DFT results

Compound  Space group  Functional  Remark  Result
SrNiTeO6  P312  r2SCAN+U  -  bulk modulus 112 GPa
Ca4Zr3TaN8  R-3m  DFT-r2SCAN  metallic, and in good metals electrons carry most of the heat  bulk over shear modulus 1.31; longitudinal sound speed 7.99 km/s; transverse sound speed 4.91 km/s; mean sound speed 5.42 km/s; Debye temperature 688 K; minimum lattice thermal conductivity 1.8 W/(m K)